DFT results

formula & system & method & remark & formation energy of the inserted hydrogen atom relative to H$_2$ at 0 K, uncorrected [eV] \\
\hline
ferroelectric Pca2_1 Hf$_{0.5}$Zr$_{0.5}$O$_2$(001) film sandwiched between Mo(110) electrodes under short-circuit conditions & 8 cation planes thick, ordered alloy, bcc Mo strained to fit the film, abrupt single-domain model, polarization counted from cubic fluorite, polarized from bottom to top, with one added H atom between cation planes 1 and 2 from the bottom, one per 79 Å², neutral cell & PBEsol on r2SCAN+rVV10 geometries & not checked against measurements & 0.70 \\
parallel-plate capacitor of wurtzite-type Al$_{0.67}$Sc$_{0.33}$N(0001) with both Pt(111) plates grounded & 8 cation planes thick, ordered alloy with zigzag chains of the rarer cation, fcc Pt strained to fit the film, abrupt single-domain model, polarized from bottom to top, with one added H atom in the top electrode, one per 55 Å², neutral cell & PBEsol with a finer k-mesh on r2SCAN+rVV10 geometries & not checked against measurements & 0.00 \\